Computed values

## Zr4TiN5 (R-3m), Hf substituting for Zr (site 2 of 2), 25% Hf
LDA results
DOS within ~0.4 eV of EF: 0.352 states/eV per atom

## ordered YNi₂Sn₀.₅Ge₁.₅ (P-4m2), Ge_{Ni}⁰ (site 2 of 3), 30-atom cell
r2SCAN+rVV10 results
DOS within ~0.4 eV of EF: 0.443 states/eV per atom

## AsCu₃S₃Se (Cm), Ag_{Cu} (site 1 of 2), 1 in 12
HSE06 results
DOS within ~0.4 eV of EF: 0.005 states/eV per atom

## MgRu₆V₅ (Immm)
r²SCAN results
DOS within ~0.4 eV of EF: 1.062 states/eV per atom

## Ge₂TaTiV₂ (P4mm)
PBEsol results
DOS within ~0.4 eV of EF: 0.526 states/eV per atom

## Cr₃Ge (Pm-3n), Cd_{Ge}, 1 in 8
r2SCAN+SOC results
DOS within ~0.4 eV of EF: 0.725 states/eV per atom

## L12-ordered CoPt₃, Ta_{Pt}, 1 in 24
r²SCAN results
DOS within ~0.4 eV of EF: 0.738 states/eV per atom
spin polarization P close to the Fermi level: -25.89 %
max. atomic spin moment ms: 2.269 μ_B

## Co₇Ge₆Hf₄ (Im-3m), Cd_{Ge}, 8.33% Cd
r2SCAN+SOC results
DOS within ~0.4 eV of EF: 0.384 states/eV per atom

## YGa2Sb (P4/mmm), neutral Y vacancy, 32-atom cell
PBEsol results
DOS within ~0.4 eV of EF: 0.446 states/eV per atom

## Al₃FeZr₂ (R-3m), V_{Fe}⁰, 24-atom cell
r²SCAN results
remark: doubtful
DOS within ~0.4 eV of EF: 0.680 states/eV per atom
net μ_spin per cell: 3.401 μ_B

## LaPt₂SiZn (P4/nmm), Al_{Zn}, 12.5% Al
SG4 results
DOS within ~0.4 eV of EF: 0.697 states/eV per atom

## MgPtSi (Pnma)
vdW-DF-cx results
DOS within ~0.4 eV of EF: 0.305 states/eV per atom

## LaPd₄Se₂ (P4₂/mnm)
r²SCAN results
DOS within ~0.4 eV of EF: 0.465 states/eV per atom

## CaPPt (P-3m1)
HSEsol results
remark: doubtful
DOS within ~0.4 eV of EF: 0.458 states/eV per atom

## Ir₂Si (Pnma)
OFR2 results
DOS within ~0.4 eV of EF: 0.488 states/eV per atom

## Cu₃O₅Sr₂ (Cmmm)
SOGGA results
DOS within ~0.4 eV of EF: 0.274 states/eV per atom

## AlSiSrZn₂ (I4mm)
PBEsol results
DOS within ~0.4 eV of EF: 0.242 states/eV per atom

## L12 Co₃Ti (Pm-3m), Ga_{Co}, 1 in 24
PBEsol results
DOS within ~0.4 eV of EF: 1.270 states/eV per atom
spin polarization P close to the Fermi level: -20.91 %
max. atomic spin moment ms: 0.581 μ_B

## A15 V3Si (Pm-3n), As substituting for Si, 1 in 8
PBEsol results
DOS within ~0.4 eV of EF: 1.214 states/eV per atom

## Al₁₆Rh₇Ti₆ (Fm-3m), Cd_{Al} (9-fold site), 1 in 16
r²SCAN results
DOS within ~0.4 eV of EF: 0.576 states/eV per atom

## NbPtS₃Se (Pm), V_{S}⁰ (site 1 of 3), 24-atom cell
r2SCAN+D3(BJ) results
DOS within ~0.4 eV of EF: 0.295 states/eV per atom

## S₆Sc₅ (C2/m), Mo_{Sc} (site 3 of 3), 1 in 15
HSE06 results
DOS within ~0.4 eV of EF: 0.276 states/eV per atom

## Cu₂Ga₃La (P6/mmm), Pb_{Ga}, 1 in 18
vdW-DF3-opt1 results
DOS within ~0.4 eV of EF: 0.346 states/eV per atom

## ScRhGe (Pnma)
PBEsol results
DOS within ~0.4 eV of EF: 0.480 states/eV per atom

## Ag₅CuSc₄ (Cmmm)
r²SCAN results
DOS within ~0.4 eV of EF: 0.633 states/eV per atom
E_mix (ref. Sc₂Ag₃ and Sc₂Cu₃, both I4/mmm): 13.62 meV/atom

## TiBi4 (C2/c), Sc substituting for Ti, 1 in 6
HSE06 results
DOS within ~0.4 eV of EF: 0.540 states/eV per atom

## CaFeIrP₂ (I-4m2), Sb_{P}, 1 in 10
r²SCAN results
DOS within ~0.4 eV of EF: 0.401 states/eV per atom

## Ge₂HfNbPt₂ (Pmn2₁)
mBEEF results
DOS within ~0.4 eV of EF: 0.456 states/eV per atom

## Ga₂MgZn₆ (Immm), Gaᵢ⁰, 27-atom cell
r2SCAN+D3(BJ)-ATM+SOC results
DOS within ~0.4 eV of EF: 0.277 states/eV per atom

## B₂Ba₂ClO₆Yb (P2₁/m)
HSE06 results
DOS within ~0.4 eV of EF: 0.208 states/eV per atom

## Ba₄O₁₂Sn₃Sr (Im-3m), Baᵢ⁰, 40-atom cell
MS-B86bl results
DOS within ~0.4 eV of EF: 0.581 states/eV per atom

## L12 Pd₃Yb
r²SCAN results
remark: doubtful
DOS within ~0.4 eV of EF: 4.505 states/eV per atom
isotropic shear modulus μ (Hill approximation): 43.55 GPa
E_VRH: 117.4 GPa
elastic constant C44: 65.60 GPa
Poisson's ratio (Voigt–Reuss–Hill average): 0.348
longitudinal sound velocity vl (polycrystalline): 3.934 km/s